Computed values

Formula & Symmetry & System & Functional & Remark & Formation enthalpy [eV] \\
\hline
RuCuAg & #107 & neutral Cu on the Ru site (CuRu), 27-atom simulation cell, with respect to the elemental phases & PET-OMat-S (machine-learned potential) & - & -1.1 \\
CoAl$_5$ & #10 & neutral vacant Al site (VAl) (next to 8 Al and 4 Co), Co-rich limit, 24-atom supercell under +2% (001) biaxial strain ({111} of the parent cubic lattice) & DFT-PBE & - & 0.5 \\
Cs$_2$Ni$_3$Se$_4$ & #69 & neutral vacant Ni site (VNi) (site 2 of 2), 36-atom simulation cell, with respect to the elemental phases & DFT-PBE & - & 1.4 \\
InGaAl2Sb4 & I-42m & neutral Ga-on-Al antisite, 32-atom cell, from the pure elements & PET-MAD-S 1.6 (machine-learned potential) & - & 0.1 \\
Rb$_2$Hf$_2$O$_5$ & #123 & neutral vacant Rb site (VRb) (8-fold site), 36-atom simulation cell, with respect to the elemental phases & AM05 & doubtful: it includes the strain energy of another functional's geometry & 3.5 \\
Ga3Al3P5As & P1 & neutral P vacancy (site 2 of 5), 24-atom cell, from the pure elements & MS2 & doubtful: it includes the strain energy of another functional's geometry & 3.7 \\
MgZn$_3$O$_4$ & #156 & neutral H interstitial ($\mathrm{H_{i}}$), 32-atom simulation cell, with respect to the elemental phases & PBE+D4 & doubtful: it includes the strain energy of another functional's geometry & 1.5 \\
beta-Ge$_3$N$_4$ & #176 & neutral vacant Ge site (VGe), 28-atom host supercell, Ge-rich regime & MACE-MPA-0 (machine-learned potential) & - & 8.6 \\